Calculated properties

Compound	Case	Theory	Remark	Magnetisation integrated within the Cl's atomic spheres at t = 8.8 fs [μB]	Magnetisation integrated within the Cl's atomic spheres at t = 19.3 fs [μB]	Magnetisation integrated within the Cl's atomic spheres at t = 29.8 fs [μB]	Magnetisation integrated within the Cl's atomic spheres at t = 41.8 fs [μB]	Magnetisation integrated within the Cl's atomic spheres at t = 55.3 fs [μB]
rearranged form of amorphous Al2O3 with OH, then modified (added HCl: 0.9 per nm²)	recoil ejection of Cl from the surface, kick along the outward normal to the Cl atom, which has 1 Cl-Al bond to the surface and lies 0.34 Å below the highest atom, 1.11 nm² cell at 0 K, one trajectory after a recoil of 6.255 eV	r2SCAN molecular dynamics	a learned potential made the glass	0.00	0.00	0.00	0.00	0.00